an isolated pair of neutral V and Xe atoms, lowest electronic state found, relative to the separate atoms
functional: scalar-relativistic CCSD(T)
remark: not checked against measurements
interaction energy ΔE_int at 0.4 Å: 3774.3 eV
interaction energy ΔE_int at 0.45 Å: 2744.3 eV
interaction energy ΔE_int at 0.5 Å: 2011.7 eV
interaction energy ΔE_int at 0.6 Å: 1101.9 eV
interaction energy ΔE_int at 0.7 Å: 652.8 eV
interaction energy ΔE_int at 0.8 Å: 415.1 eV

ScAl3 in Pm-3m, #221, randomly located oxygen interstitial defects (O_i), concentration of 2.9 per 100 host sites
functional: GGA-PBEsol
mass density: 3.08 g/cm³
volume change relative to the perfect crystal with the same number of lattice sites (uncertainty at least 0.5 percentage points): 1.7 %

layer of Br adatoms on C54-TiSi2(131) with Si/Ti termination (lattice constants a < b < c), lateral cell area: 1.11 nm²
functional: rev-vdW-DF2
remark: the surface itself rearranges
φ (coverage 10.9 nm⁻²): 5.36 eV
average Bader charge per adsorbate at a coverage of 10.9 nm⁻²: -0.50 e

AlIr in Pm-3m, #221, APB on (110), fault vector 1/2[1-11], laterally relaxed away from the ideal geometry, at 2% biaxial tension in the fault plane
functional: RPBE on r2SCAN geometries
remark: the same calculation in r2SCAN missed its lab check
planar fault energy: 499 mJ/m²

single Bi atom on free-standing monolayer 1H-WS2 with a V_WS6 vacancy complex (one W and its six S neighbours missing)
functional: RPBE on r2SCAN+rVV10 geometries
remark: the same calculation in r2SCAN+rVV10 missed its lab check; the empty opening is metastable
binding energy at the most stable site, relative to the free atom (positive = bound): 5.76 eV
ΔE at the most stable site, relative to an adatom on the defect-free sheet: -5.84 eV

α-cristobalite SiO2(101) surface with 4.9 single silanols/nm², etch step (*O)2SiF2 + NH3(g) → (*O)SiF2(NH2) + *OH (NH3 breaking the Si-O back bond; once the site has reacted with 1 HF), 1.63 nm² slab model
functional: HSE06-D3(BJ)//r2SCAN+rVV10
calculated initial thin-slab band gap including surface states: 7.72 eV
slab HOMO energy vs. vacuum before the reaction step: -9.16 eV
slab conduction band minimum (CBM) including surface states, relative to vacuum, before reaction: -1.44 eV
calculated electronic gap of the thin slab model at the TS geometry, counting surface states: 7.67 eV
calculated thin-slab band gap including surface states with the products adsorbed: 7.12 eV

wurtzite AlN alloyed with B and Gd at 16.7% and 16.7% of the cation sites, respectively, 0 GPa, Al32B8Gd8N48 quasirandom supercell, single configuration, one polar domain
functional: LDA
remark: not checked against measurements
piezoelectric tensor component e33: 1.89 C m⁻²
piezoelectric tensor component e31: -0.49 C m⁻²
piezoelectric tensor component e15: -0.41 C m⁻²
e31,f piezoelectric coefficient of a substrate-clamped film: -1.25 C m⁻²

Hf(NMe2)4 adsorbed on hydroxylated bixbyite In2O3(111), with 3.4 bridging OH per nm², adsorbed without dissociation, 0.56/nm²
functional: r2SCAN+rVV10
remark: not checked against measurements; at best metastable, as a reacted form is lower in r2SCAN+rVV10; a bond of the surface opens
energy of adsorption, negative when adsorption is favorable: -2.36 eV

amorphous In-Ga-Zn-O (In:Ga:Zn = 3:1:1), O atom (bonded to 3 In at 2.07 to 2.25 Å), quenched, defect-free, sample ID 4
functional: LAK on r2SCAN geometries
remark: such values missed their lab check; a learned potential made the glass
¹⁷O QCC (C_Q): 4.53 MHz

bare Cu(111), O atom (bonded to C; one of 4 alike) of intact adsorbed W(CO)6, coverage 1.14 per nm²
functional: r2SCAN ΔSCF on r2SCAN+rVV10 geometries
remark: its lab check passed, but had no case like this; at best metastable, as a reacted form is lower; a charge-transfer final state, so the main line may lie higher
BE(O 1s) relative to the Fermi edge with single-line experimental calibration: 532.95 eV

monoclinic HfO2 in P21/c, #14, Na_Hf, μ_tot(q = +1) = 2 μB, μ_tot(q = 0) = 1 μB
functional: HISS
remark: the same atoms are lower as another defect; one vibration describes it poorly; the host also self-traps holes; from an extrapolated curve; such barriers missed their lab check, and real ones can be far lower
height of the crossing point above the initial-state minimum in the configuration coordinate diagram, hole capture at q = 0: 0.03 eV
Marcus hole-capture barrier, q = 0: 0.04 eV

gas-phase dissociation Mo(EtCp)(CO)(NO) → Mo(EtCp)(CO) + NO
functional: ωB97M-V//ωB97X-D3(BJ)
remark: not checked against measurements; far from the other functionals
bond dissociation energy at 0 K: 3.01 eV

dissociative electron attachment to gas-phase AlH2(SH) producing AlH2⁻ and SH
functional: ωB97M-V//ωB97X-D3(BJ)
remark: not checked against measurements
thermochemical threshold at 0 K: 3.07 eV

Pca2₁ Hf0.5Zr0.5O2 with 3.12% Mg on cation sites, compensated by vacancies on 1.56% of O sites, Zr16Hf15MgO63 SQS (one configuration), (001) film strained biaxially by +2%, collective polarization reversal, anions crossing the cation planes, Pbcm-mediated
functional: r2SCAN+rVV10
V/N_cation at the transition state: 33.42 Å3
calculated band gap (at the transition state): 3.6 eV

amorphous Al2O3 with 7.2 OH per nm², reaction AlMe3 → AlMe2* + Me* (AlMe3 = trimethylaluminium) at a full inhibitor layer of bis(dimethylamino)dimethylsilane (bound by SiMe2(NMe2)2 + H* → SiC4H12N* + C2H7N; 1.8 per nm²), 1.11 nm² cell
functional: r2SCAN+rVV10
remark: not checked against measurements; one patch of a glass that a learned potential made; the slab has a lower form
reaction energy with the products still adsorbed, referenced to the separated reactants: -0.75 eV

elementary step Mo(OH)Cl4* + H* → MoCl4* + H2O* on Mo(321)
functional: r2SCAN+rVV10//rev-vdW-DF2
remark: the same calculation in rev-vdW-DF2 missed its lab check; only an estimate, as no saddle converged; the top lies below the separated reactants or products
Ea relative to separately adsorbed reactants: 0.57 eV

bare MgO(100), reaction Mg(Me2amd)* + H(Me2amd)(g) → Mg(Me2amd)2* + H* (on O) (Me2amd = N,N'-dimethylacetamidinate) at a top Mg atom (originally bonded to 5 O), 1.41 nm² cell
functional: HSE06-D3(BJ)//r2SCAN+rVV10
remark: not checked against measurements; a state may be metastable
ligand uptake energy (negative = exothermic): -0.32 eV

amorphous In-Ga-Zn-O (In:Ga:Zn = 5:1:3), O atom (bonded to 3 In at 2.06 to 2.18 Å), quenched, defect-free, sample ID 3
functional: HSE06 on r2SCAN geometries
remark: such values missed their lab check; a learned potential made the glass
¹⁷O QCC (C_Q): 5.17 MHz

interstitial O in amorphous In-Ga-Zn oxide (In:Ga:Zn = 3:1:2), at a site where it rests at charge 0 as a peroxide ion, with O bonded to In at 2.12 Å, In at 2.20 Å, and O bonded to Zn at 2.03 Å, In at 2.19 Å, In at 2.27 Å, Fermi level at the conduction band minimum, against ½O2
functional: HSE
remark: a learned potential made the glass; not checked against measurements, and a related check on crystals missed; a single hole may be bound too weakly; one site in one model
energy of formation for charge state -1: 0.41 eV

rutile GeO2 in P42/mnm, #136, nearest-neighbor N_O–V_O pair, charge +1, atom: O with 3 Ge at 1.76 to 1.87 Å, 3.9 Å from the defect
functional: PBEsol ΔSCF on r2SCAN geometries
remark: such values missed their lab check
O 1s core-level shift (CLS) referenced to the ideal bulk crystal: 0.94 eV

formation of SiF3(OCH3) and H2O from SiF3(CH3) and H2O2 in aqueous solution, 1 M undissociated species in pure water, implicit solvent only
functional: LC-ωPBE-D3(BJ)/SMD//B3LYP-D4
remark: checked against only a few measurements
G(products) − G(reactants) at 25 °C: -305.1 kJ/mol

gaseous AsH2Cl, name: chloroarsine
functional: CCSD(T)//ωB97X-D3(BJ)
remark: not checked against measurements
ionization energy (adiabatic): 9.83 eV
electron affinity E(optimized neutral) − E(optimized anion): 0.84 eV
vertical electron detachment energy of the anion: 2.24 eV

wet-etch step in which aqueous HF breaks the Si-O bond of SiH2(OSiH3)-OSiH3 (a cluster representing HSQ), extra explicit waters: 3, etchant: 1 M, mechanism: associative
functional: PBE0-D3(BJ)/SMD//B3LYP-D4
remark: this method missed its lab check
G_rel of the reactant complex (RC) at 25 °C, with the infinitely separated reactants set to zero: 30.0 kJ/mol
ΔG(separated reactants → TS1) for Si-F formation with 2 H transfers at 25 °C: 50.4 kJ/mol
ΔG(INT) vs. separated reactants (adduct, 25 °C): 45.7 kJ/mol
ΔG‡ of TS2 (Si–O scission with 2 H transfers, 25 °C) measured from the separated reactants: 44.8 kJ/mol
Gibbs free energy of the product complex relative to the separated reactants at 25 °C: 27.7 kJ/mol

hydrogenated a-C containing 36 atom % H (C96H54 supercell), one H2 molecule, at the diffusion bottleneck of one model cell, within a ring of 21 carbon atoms, centred 1.46 Å from the nearest atom of the undistorted glass, with a closest contact of 1.82 Å between H and H
functional: r2SCAN+rVV10
remark: the glass is a bond-switching model
jump length across the barrier: 5.1 Å
net displacement of the most displaced host atom in the barrier-crossing event: 0.1 Å
Em of that single hop from its higher-energy site (coarser settings): 0.63 eV
migration energy Em for that individual jump from its deeper side, computed with coarser settings: 0.79 eV